Calculated properties

CaPt$_{2}$Be$_{2}$(105) in #139 was studied in LDA, where its surface energy equals 1.63 J/m².